Relaxed structures from a DFT study of Si on Zr's site at the coherent twin boundary through the cations on (111) in ZrN (Fm-3m)

They can include metastable forms and reference structures, such as a clean host or a free molecule. Learned potentials proposed many of the starting structures, and made any amorphous part.

A guest at one site (N126SiZr125), relaxed in r2SCAN:
252
Lattice="9.7285 0 0 -4.8643 8.4252 0 0 0 37.2119" pbc="T T T"
N 0.161 0.068 0.037
N 3.082 0.068 0.037
N 1.621 2.444 0.181
Si 1.621 0.723 0.943
Zr 4.872 0.948 1.302
Zr 8.1 0.948 1.302
Zr 0.002 3.726 1.283
Zr 3.241 3.726 1.283
Zr 6.486 3.755 1.261
Zr -1.619 6.526 1.292
Zr 1.621 6.533 1.262
Zr 4.862 6.526 1.292
N -3.243 7.871 2.301
N -0.031 1.886 2.612
N 3.274 1.886 2.612
N 6.486 1.882 2.593
N -1.615 4.649 2.593
N 4.857 4.649 2.593
N 1.621 4.667 2.596
N 0.001 7.499 2.573
N 3.242 7.499 2.573
Zr 0.03 0.009 3.878
Zr 3.212 0.009 3.878
Zr 1.621 2.777 3.867
Zr 4.897 2.832 3.916
Zr 8.074 2.832 3.916
Zr -0.006 5.637 3.884
Zr 3.249 5.637 3.884
Zr 6.486 5.601 3.928
Zr 1.621 8.41 3.9
N 1.621 0.961 5.239
N 4.866 0.954 5.241
N 8.105 0.954 5.241
N 0.008 3.749 5.241
N 3.235 3.749 5.241
N 6.486 3.759 5.269
N -1.601 6.546 5.258
N 1.621 6.539 5.259
N 4.844 6.546 5.258
Zr -3.243 7.505 6.517
Zr -0.011 7.497 6.545
Zr 3.253 7.497 6.545
Zr 0.006 1.866 6.557
Zr 3.236 1.866 6.557
Zr 6.486 1.88 6.585
Zr -1.628 4.697 6.562
Zr 1.621 4.69 6.569
Zr 4.871 4.697 6.562
N 0.004 0.001 7.838
N 3.239 0.001 7.838
N 6.486 0.006 7.832
N -1.617 2.814 7.835
N 1.621 2.815 7.832
N 4.86 2.814 7.835
N -3.243 5.634 7.837
N 0.003 5.625 7.838
N 3.24 5.625 7.838
Zr 1.621 0.94 9.235
Zr 4.863 0.94 9.24
Zr 8.108 0.94 9.24
Zr 0 3.749 9.239
Zr 3.243 3.749 9.239
Zr 6.486 3.751 9.247
Zr -1.62 6.558 9.236
Zr 1.621 6.559 9.242
Zr 4.863 6.558 9.236
N -0.001 0.004 10.642
N 3.244 0.004 10.642
N 6.486 0.005 10.643
N -1.621 2.811 10.642
N 1.621 2.811 10.642
N 4.864 2.811 10.642
N -3.243 5.621 10.641
N 0 5.62 10.643
N 3.243 5.62 10.643
Zr 0 1.875 11.923
Zr 3.242 1.875 11.923
Zr 6.486 1.875 11.923
Zr -1.621 4.684 11.923
Zr 1.621 4.684 11.92
Zr 4.864 4.684 11.923
Zr -3.243 7.492 11.919
Zr -0.001 7.491 11.923
Zr 3.244 7.491 11.923
N 1.621 0.938 13.23
N 4.864 0.938 13.23
N 8.107 0.938 13.23
N 0 3.747 13.23
N 3.243 3.747 13.23
N 6.486 3.746 13.229
N -1.622 6.556 13.231
N 1.621 6.556 13.23
N 4.865 6.556 13.231
Zr 0.001 0.002 14.584
Zr 3.242 0.002 14.584
Zr 6.486 0.002 14.584
Zr -1.622 2.81 14.584
Zr 1.621 2.81 14.583
Zr 4.865 2.81 14.584
Zr -3.243 5.618 14.582
Zr 0.001 5.618 14.582
Zr 3.242 5.618 14.582
N 0 1.874 15.905
N 3.243 1.874 15.905
N 6.486 1.874 15.906
N -1.622 4.682 15.906
N 1.621 4.682 15.907
N 4.864 4.682 15.906
N -3.243 7.489 15.906
N 0 7.489 15.905
N 3.243 7.489 15.905
Zr 1.621 0.937 17.217
Zr 4.864 0.937 17.218
Zr 8.107 0.937 17.218
Zr 0 3.744 17.218
Zr 3.243 3.744 17.218
Zr 6.486 3.744 17.219
Zr -1.621 6.554 17.218
Zr 1.621 6.554 17.218
Zr 4.864 6.554 17.218
N 0 -0.001 18.548
N 3.242 -0.001 18.548
N -1.621 2.808 18.547
N 1.621 2.808 18.547
N 4.864 2.808 18.547
N -3.243 5.617 18.547
N 0 5.616 18.546
N 3.243 5.616 18.546
N 1.621 8.424 18.547
Zr 0 1.871 19.877
Zr 3.243 1.871 19.877
Zr 6.486 1.872 19.877
Zr -1.621 4.68 19.877
Zr 1.621 4.68 19.876
Zr 4.864 4.68 19.877
Zr -3.243 7.488 19.878
Zr 0 7.488 19.877
Zr 3.243 7.488 19.877
N 1.621 0.934 21.19
N 4.865 0.934 21.19
N 8.107 0.934 21.19
N 0 3.744 21.191
N 3.243 3.744 21.191
N 6.486 3.743 21.191
N -1.621 6.551 21.191
N 1.621 6.552 21.192
N 4.864 6.551 21.191
Zr 6.486 -0.001 22.513
Zr 1.621 2.805 22.513
Zr 4.864 2.806 22.512
Zr 8.107 2.806 22.512
Zr -0.001 5.614 22.512
Zr 3.244 5.614 22.512
Zr 6.486 5.614 22.512
Zr -4.864 8.424 22.512
Zr -1.622 8.424 22.512
N -0.001 1.869 23.865
N 3.243 1.869 23.865
N 6.486 1.869 23.864
N -1.621 4.678 23.865
N 1.621 4.678 23.863
N 4.864 4.678 23.865
N -3.243 7.485 23.864
N 0 7.486 23.863
N 3.243 7.486 23.863
Zr 1.621 0.933 25.172
Zr 4.864 0.932 25.172
Zr 8.107 0.932 25.172
Zr 0 3.741 25.172
Zr 3.242 3.741 25.172
Zr 6.486 3.741 25.171
Zr -1.621 6.55 25.173
Zr 1.621 6.549 25.17
Zr 4.864 6.55 25.173
N 1.621 2.804 26.456
N 4.864 2.804 26.456
N 8.107 2.804 26.456
N 0 5.612 26.455
N 3.243 5.612 26.455
N 6.486 5.613 26.455
N -1.622 8.421 26.455
N 1.621 8.421 26.455
N 4.865 8.421 26.455
Zr -0.001 1.867 27.858
Zr 3.244 1.867 27.858
Zr 6.486 1.867 27.86
Zr -1.622 4.675 27.858
Zr 1.621 4.676 27.857
Zr 4.864 4.675 27.858
Zr -3.243 7.484 27.858
Zr 0 7.484 27.857
Zr 3.242 7.484 27.857
N 1.621 2.799 29.262
N 4.865 2.802 29.264
N 8.107 2.802 29.264
N 0 5.611 29.259
N 3.243 5.611 29.259
N 6.486 5.611 29.264
N -4.861 8.421 29.258
N -1.624 8.421 29.258
N 1.621 8.42 29.258
Zr 1.621 0.928 30.55
Zr 4.862 0.924 30.535
Zr 8.109 0.924 30.535
Zr 0.001 3.738 30.532
Zr 3.242 3.738 30.532
Zr 6.486 3.74 30.532
Zr 1.621 6.55 30.537
Zr -1.618 6.551 30.533
Zr 4.861 6.551 30.533
N -0.005 1.873 31.842
N 3.247 1.873 31.842
N -1.622 4.667 31.847
N 4.865 4.667 31.847
N -3.243 7.475 31.842
N 0.001 7.483 31.847
N 3.241 7.483 31.847
N 6.486 1.87 31.852
N 1.621 4.67 31.851
Zr -1.602 2.79 33.218
Zr 1.621 2.794 33.211
Zr 4.845 2.79 33.218
Zr -3.243 5.619 33.201
Zr -0.01 5.612 33.208
Zr 3.253 5.612 33.208
Zr -1.621 8.422 33.2
Zr 1.621 8.417 33.207
Zr 4.864 8.422 33.2
N 1.621 0.923 34.523
N 4.867 0.925 34.527
N 8.104 0.925 34.527
N 6.486 3.739 34.509
N -0.001 3.753 34.51
N 3.244 3.753 34.51
N -1.61 6.533 34.518
N 1.621 6.544 34.542
N 4.853 6.533 34.518
Zr -0.003 1.881 35.812
Zr 3.246 1.881 35.812
Zr 6.486 1.865 35.837
Zr -1.614 4.661 35.848
Zr 1.621 4.706 35.801
Zr 4.857 4.661 35.848
Zr -3.243 7.439 35.763
Zr 0.012 7.479 35.826
Zr 3.231 7.479 35.826
N -3.243 5.621 37.148
N 4.859 2.788 37.167
N 8.112 2.788 37.167
N -0.002 5.618 37.155
N 3.244 5.618 37.155
N 1.621 8.416 37.167

A guest at one site (N126SiZr125), relaxed in r2SCAN:
252
Lattice="9.7285 0 0 -4.8643 8.4252 0 0 0 37.2119" pbc="T T T"
Zr 1.624 0.938 1.266
Zr 4.866 0.94 1.27
Zr 8.111 0.939 1.272
Zr 0.001 3.746 1.268
Zr 3.247 3.744 1.27
Zr 6.49 3.747 1.266
Zr -1.619 6.553 1.268
Zr 1.623 6.554 1.258
Zr 4.869 6.555 1.272
N 0.006 1.873 2.591
N 3.243 1.873 2.586
N 6.486 1.877 2.58
N -1.62 4.682 2.582
N 1.625 4.679 2.581
N 4.869 4.679 2.58
N -3.24 7.494 2.591
N 0 7.493 2.581
N 3.252 7.495 2.575
Zr 0.007 0.004 3.923
Zr 3.24 0.007 3.913
Zr 6.5 0 3.89
Zr 1.626 2.803 3.913
Zr 4.87 2.812 3.905
Zr 8.103 2.81 3.909
Zr 0.001 5.618 3.9
Zr 3.25 5.629 3.89
Zr 6.485 5.612 3.909
N 4.857 0.943 5.247
N 3.245 3.735 5.247
N 1.637 6.562 5.202
N 1.625 0.938 5.261
N 8.114 0.944 5.263
N -0.004 3.739 5.255
N 6.489 3.746 5.259
N -1.628 6.552 5.255
N 4.874 6.555 5.263
Zr 1.624 4.717 6.529
Zr 0.033 7.473 6.529
Zr 3.221 7.477 6.549
Zr 0.024 1.894 6.581
Zr 3.207 1.852 6.622
Zr 6.474 1.873 6.553
Zr -1.621 4.681 6.579
Zr 4.859 4.671 6.553
Zr -3.212 7.499 6.581
N 8.102 2.808 7.848
N 1.655 2.931 7.765
N -0.011 5.61 7.849
N 3.226 5.61 7.843
N 6.483 5.613 7.848
N -1.498 8.392 7.765
N 1.607 8.414 7.843
N 4.831 2.789 7.85
N 4.756 8.363 7.856
Si 0.987 0.57 9.247
Zr 4.848 0.892 9.247
Zr 8.01 0.947 9.247
Zr 0.038 3.69 9.247
Zr 6.46 3.73 9.247
Zr 3.196 3.752 9.247
Zr 1.585 6.532 9.247
Zr 4.826 6.464 9.247
Zr -1.65 6.613 9.247
N 4.831 2.789 10.644
N 8.102 2.808 10.645
N -0.011 5.61 10.645
N 6.483 5.613 10.645
N 4.756 8.363 10.638
N 1.655 2.931 10.729
N 3.226 5.61 10.651
N -1.498 8.392 10.729
N 1.607 8.414 10.651
Zr 0.024 1.894 11.913
Zr 3.207 1.852 11.872
Zr 6.474 1.873 11.941
Zr -1.621 4.681 11.914
Zr 4.859 4.671 11.941
Zr -3.212 7.499 11.913
Zr 3.221 7.477 11.945
Zr 1.624 4.717 11.965
Zr 0.033 7.473 11.965
N 1.625 0.938 13.233
N 4.857 0.943 13.247
N 8.114 0.944 13.231
N -0.004 3.739 13.239
N 3.245 3.735 13.247
N 6.489 3.746 13.235
N -1.628 6.552 13.239
N 4.874 6.555 13.231
N 1.637 6.562 13.292
Zr 0.007 0.004 14.571
Zr 3.24 0.007 14.581
Zr 6.5 0 14.604
Zr 1.626 2.803 14.581
Zr 4.87 2.812 14.589
Zr 8.103 2.81 14.585
Zr 0.001 5.618 14.594
Zr 3.25 5.629 14.604
Zr 6.485 5.612 14.585
N 0.006 1.873 15.903
N 3.243 1.873 15.908
N 6.486 1.877 15.914
N -1.62 4.682 15.912
N 1.625 4.679 15.913
N 4.869 4.679 15.914
N -3.24 7.494 15.903
N 0 7.493 15.913
N 3.252 7.495 15.919
Zr 1.624 0.938 17.228
Zr 4.866 0.94 17.224
Zr 8.111 0.939 17.222
Zr 0.001 3.746 17.225
Zr 3.247 3.744 17.224
Zr 6.49 3.747 17.228
Zr -1.619 6.553 17.225
Zr 1.623 6.554 17.236
Zr 4.869 6.555 17.222
N 0.001 0.001 18.552
N 3.247 0.002 18.551
N 6.49 0.003 18.552
N -1.618 2.809 18.553
N 1.625 2.811 18.551
N 4.867 2.81 18.553
N -3.241 5.619 18.553
N 0.002 5.618 18.554
N 3.247 5.619 18.552
Zr 0.004 1.875 19.878
Zr 3.246 1.874 19.88
Zr 6.489 1.873 19.88
Zr -1.616 4.684 19.879
Zr 1.624 4.681 19.879
Zr 4.867 4.683 19.88
Zr -3.239 7.491 19.878
Zr 0.002 7.491 19.879
Zr 3.247 7.491 19.886
N 1.624 0.938 21.193
N 4.867 0.938 21.194
N 8.112 0.939 21.192
N 0.003 3.745 21.193
N 3.246 3.746 21.194
N 6.49 3.747 21.192
N -1.619 6.555 21.193
N 1.625 6.555 21.191
N 4.869 6.556 21.192
Zr 0.003 0.002 22.514
Zr 3.246 0.001 22.513
Zr 6.488 0.002 22.513
Zr -1.619 2.808 22.513
Zr 1.624 2.811 22.513
Zr 4.869 2.811 22.513
Zr -3.242 5.619 22.513
Zr 0.006 5.62 22.513
Zr 3.246 5.618 22.513
N 0.005 1.875 23.864
N 3.246 1.874 23.865
N 6.488 1.875 23.865
N -1.619 4.682 23.863
N 1.625 4.681 23.866
N 4.868 4.681 23.865
N -3.238 7.491 23.864
N 0.002 7.492 23.866
N 3.245 7.49 23.864
Zr 1.623 0.937 25.173
Zr 4.869 0.938 25.173
Zr 8.11 0.938 25.171
Zr 0.003 3.746 25.173
Zr 3.246 3.747 25.173
Zr 6.489 3.747 25.171
Zr -1.619 6.555 25.173
Zr 1.625 6.555 25.172
Zr 4.868 6.555 25.171
N 0.002 0.001 26.452
N 3.246 0.002 26.451
N 6.489 0.001 26.452
N -1.619 2.811 26.452
N 1.625 2.81 26.451
N 4.868 2.811 26.451
N -3.24 5.618 26.452
N 0.004 5.619 26.45
N 3.246 5.619 26.452
Zr 0.003 1.874 27.853
Zr 3.246 1.874 27.853
Zr 6.489 1.874 27.853
Zr -1.618 4.683 27.853
Zr 1.625 4.683 27.853
Zr 4.867 4.683 27.853
Zr -3.24 7.491 27.853
Zr 0.003 7.491 27.853
Zr 3.246 7.491 27.853
N 0.002 0.001 29.254
N 3.246 0.002 29.255
N 6.489 0.001 29.254
N -1.619 2.811 29.254
N 1.625 2.81 29.255
N 4.868 2.811 29.255
N -3.24 5.618 29.254
N 0.004 5.619 29.255
N 3.246 5.619 29.254
Zr 1.623 0.937 30.533
Zr 4.869 0.938 30.533
Zr 8.11 0.938 30.535
Zr 0.003 3.746 30.533
Zr 3.246 3.747 30.533
Zr 6.489 3.747 30.534
Zr -1.619 6.555 30.533
Zr 1.625 6.555 30.534
Zr 4.868 6.555 30.535
N 0.005 1.875 31.842
N 3.246 1.874 31.841
N 6.488 1.875 31.841
N -1.619 4.682 31.843
N 1.625 4.681 31.84
N 4.868 4.681 31.841
N -3.238 7.491 31.842
N 0.002 7.492 31.84
N 3.245 7.49 31.842
Zr 0.003 0.002 33.192
Zr 3.246 0.001 33.193
Zr 6.488 0.002 33.193
Zr -1.619 2.808 33.193
Zr 1.624 2.811 33.193
Zr 4.869 2.811 33.193
Zr -3.242 5.619 33.193
Zr 0.006 5.62 33.193
Zr 3.246 5.618 33.193
N 1.624 0.938 34.513
N 4.867 0.938 34.512
N 8.112 0.939 34.513
N 0.003 3.745 34.512
N 3.246 3.746 34.512
N 6.49 3.747 34.514
N -1.619 6.555 34.512
N 1.625 6.555 34.515
N 4.869 6.556 34.513
Zr 0.004 1.875 35.828
Zr 3.246 1.874 35.825
Zr 6.489 1.873 35.826
Zr -1.616 4.684 35.826
Zr 1.624 4.681 35.827
Zr 4.867 4.683 35.826
Zr -3.239 7.491 35.828
Zr 0.002 7.491 35.827
Zr 3.247 7.491 35.82
N 0.001 0.001 37.153
N 3.247 0.002 37.155
N 6.49 0.003 37.153
N -1.618 2.809 37.153
N 1.625 2.811 37.155
N 4.867 2.81 37.153
N -3.241 5.619 37.153
N 0.002 5.618 37.152
N 3.247 5.619 37.153

A guest at one site (N126SiZr125), relaxed in r2SCAN:
252
Lattice="9.7285 0 0 -4.8643 8.4252 0 0 0 37.2119" pbc="T T T"
Zr 1.62 0.935 1.266
Zr 4.864 0.937 1.268
Zr 8.106 0.939 1.268
Zr -0.002 3.742 1.272
Zr 3.244 3.743 1.268
Zr 6.482 3.742 1.265
Zr -1.625 6.553 1.272
Zr 1.621 6.553 1.257
Zr 4.866 6.551 1.268
N 0 1.869 2.586
N 3.24 1.871 2.588
N 6.488 1.872 2.583
N -1.626 4.678 2.578
N 1.619 4.677 2.577
N 4.866 4.683 2.583
N -3.246 7.491 2.586
N -0.004 7.488 2.577
N 3.244 7.49 2.581
Zr 0.004 0.002 3.911
Zr 3.237 0 3.911
Zr -1.621 2.814 3.906
Zr 1.618 2.804 3.911
Zr 4.871 2.812 3.902
Zr -3.238 5.614 3.906
Zr 0 5.617 3.893
Zr 3.236 5.609 3.896
Zr 1.611 8.424 3.896
N 8.112 0.942 5.249
N 1.607 6.545 5.208
N 4.872 6.554 5.249
N 1.621 0.936 5.259
N 4.868 0.941 5.252
N 0.001 3.731 5.259
N 3.249 3.745 5.252
N 6.485 3.744 5.258
N -1.633 6.56 5.259
Zr 3.253 1.878 6.548
Zr 1.62 4.704 6.544
Zr 0.019 7.476 6.544
Zr 3.204 7.467 6.525
Zr 0.015 1.84 6.606
Zr 6.499 1.873 6.565
Zr -1.618 4.683 6.559
Zr 4.872 4.691 6.565
Zr -3.264 7.518 6.606
N 6.485 0 7.842
N 4.883 2.819 7.842
N 1.623 2.869 7.81
N 3.242 5.616 7.842
N -1.568 8.396 7.81
N 4.749 8.358 7.763
N -1.597 2.795 7.854
N -3.242 5.644 7.854
N 0.005 5.62 7.85
Zr 8.122 0.893 9.247
Zr 4.861 0.954 9.247
Si 2.033 1.174 9.247
Zr 3.257 3.733 9.247
Zr 0.021 3.761 9.247
Zr 6.507 3.757 9.247
Zr -1.597 6.563 9.247
Zr 1.627 6.556 9.247
Zr 4.834 6.587 9.247
N -1.597 2.795 10.64
N -3.242 5.644 10.64
N 0.005 5.62 10.644
N 6.485 0 10.651
N 4.883 2.819 10.652
N 1.623 2.869 10.684
N 3.242 5.616 10.651
N -1.568 8.396 10.684
N 4.749 8.358 10.731
Zr 0.015 1.84 11.888
Zr 3.253 1.878 11.946
Zr 6.499 1.873 11.929
Zr -1.618 4.683 11.935
Zr 1.62 4.704 11.95
Zr 4.872 4.691 11.929
Zr -3.264 7.518 11.888
Zr 0.019 7.476 11.95
Zr 3.204 7.467 11.969
N 1.621 0.936 13.235
N 4.868 0.941 13.242
N 8.112 0.942 13.245
N 0.001 3.731 13.235
N 3.249 3.745 13.242
N 6.485 3.744 13.236
N -1.633 6.56 13.235
N 4.872 6.554 13.245
N 1.607 6.545 13.285
Zr 0.004 0.002 14.583
Zr 3.237 0 14.583
Zr -1.621 2.814 14.588
Zr 1.618 2.804 14.583
Zr 4.871 2.812 14.592
Zr -3.238 5.614 14.588
Zr 0 5.617 14.601
Zr 3.236 5.609 14.598
Zr 1.611 8.424 14.598
N 0 1.869 15.908
N 3.24 1.871 15.906
N 6.488 1.872 15.911
N -1.626 4.678 15.916
N 1.619 4.677 15.917
N 4.866 4.683 15.911
N -3.246 7.491 15.908
N -0.004 7.488 15.917
N 3.244 7.49 15.913
Zr 1.62 0.935 17.228
Zr 4.864 0.937 17.226
Zr 8.106 0.939 17.226
Zr -0.002 3.742 17.222
Zr 3.244 3.743 17.226
Zr 6.482 3.742 17.229
Zr -1.625 6.553 17.222
Zr 1.621 6.553 17.237
Zr 4.866 6.551 17.226
N 6.484 0 18.554
N 9.727 -0.001 18.551
N -1.621 2.809 18.554
N 1.619 2.809 18.553
N 4.864 2.808 18.555
N -3.242 5.617 18.554
N -0.002 5.615 18.552
N 3.242 5.615 18.554
N -1.622 8.422 18.553
Zr -0.001 1.871 19.881
Zr 3.242 1.872 19.878
Zr 6.485 1.87 19.88
Zr -1.621 4.681 19.881
Zr 1.621 4.679 19.884
Zr 4.862 4.681 19.88
Zr -3.245 7.489 19.881
Zr -0.002 7.489 19.884
Zr 3.242 7.489 19.878
N 1.621 0.936 21.194
N 4.862 0.937 21.194
N 8.106 0.936 21.194
N 0 3.743 21.193
N 3.242 3.743 21.194
N 6.483 3.743 21.192
N -1.623 6.554 21.193
N 1.62 6.552 21.192
N 4.863 6.552 21.194
Zr 3.242 0 22.513
Zr -1.622 2.81 22.513
Zr 1.621 2.808 22.513
Zr 4.862 2.807 22.514
Zr -3.242 5.615 22.513
Zr -0.002 5.616 22.513
Zr 3.241 5.618 22.514
Zr 1.621 8.423 22.514
Zr 4.863 8.424 22.513
N -0.001 1.87 23.865
N 3.241 1.871 23.864
N 6.486 1.872 23.863
N -1.623 4.68 23.866
N 1.62 4.68 23.865
N 4.864 4.681 23.863
N -3.245 7.489 23.865
N -0.001 7.488 23.865
N 3.243 7.489 23.867
Zr 1.622 0.937 25.173
Zr 4.863 0.937 25.172
Zr 8.105 0.936 25.173
Zr -0.001 3.744 25.172
Zr 3.243 3.743 25.172
Zr 6.484 3.744 25.172
Zr -1.622 6.552 25.172
Zr 1.62 6.552 25.172
Zr 4.863 6.551 25.173
N 9.728 -0.001 26.451
N 1.62 2.808 26.452
N 4.864 2.808 26.452
N 8.106 2.808 26.451
N -0.001 5.616 26.452
N 3.241 5.616 26.451
N 6.485 5.616 26.451
N -1.622 8.424 26.452
N 1.62 8.424 26.451
Zr -0.001 1.872 27.853
Zr 3.242 1.872 27.853
Zr 6.484 1.871 27.853
Zr -1.622 4.68 27.853
Zr 1.62 4.68 27.853
Zr 4.863 4.68 27.853
Zr -3.244 7.488 27.853
Zr -0.001 7.488 27.853
Zr 3.242 7.488 27.853
N 9.728 -0.001 29.255
N 1.62 2.808 29.254
N 4.864 2.808 29.253
N 8.106 2.808 29.255
N -0.001 5.616 29.254
N 3.241 5.616 29.254
N 6.485 5.616 29.255
N -1.622 8.424 29.254
N 1.62 8.424 29.254
Zr 1.622 0.937 30.533
Zr 4.863 0.937 30.534
Zr 8.105 0.936 30.533
Zr -0.001 3.744 30.534
Zr 3.243 3.743 30.534
Zr 6.484 3.744 30.534
Zr -1.622 6.552 30.534
Zr 1.62 6.552 30.534
Zr 4.863 6.551 30.533
N -0.001 1.87 31.841
N 3.241 1.871 31.842
N 6.486 1.872 31.842
N -1.623 4.68 31.84
N 1.62 4.68 31.841
N 4.864 4.681 31.842
N -3.245 7.489 31.841
N -0.001 7.488 31.841
N 3.243 7.489 31.839
Zr 3.242 0 33.192
Zr -1.622 2.81 33.193
Zr 1.621 2.808 33.192
Zr 4.862 2.807 33.192
Zr -3.242 5.615 33.193
Zr -0.002 5.616 33.193
Zr 3.241 5.618 33.192
Zr 1.621 8.423 33.192
Zr 4.863 8.424 33.193
N 1.621 0.936 34.512
N 4.862 0.937 34.512
N 8.106 0.936 34.511
N 0 3.743 34.512
N 3.242 3.743 34.512
N 6.483 3.743 34.514
N -1.623 6.554 34.512
N 1.62 6.552 34.514
N 4.863 6.552 34.511
Zr -0.001 1.871 35.824
Zr 3.242 1.872 35.828
Zr 6.485 1.87 35.826
Zr -1.621 4.681 35.825
Zr 1.621 4.679 35.822
Zr 4.862 4.681 35.826
Zr -3.245 7.489 35.824
Zr -0.002 7.489 35.822
Zr 3.242 7.489 35.828
N 6.484 0 37.152
N 9.727 -0.001 37.155
N -1.621 2.809 37.152
N 1.619 2.809 37.153
N 4.864 2.808 37.15
N -3.242 5.617 37.152
N -0.002 5.615 37.153
N 3.242 5.615 37.152
N -1.622 8.422 37.153
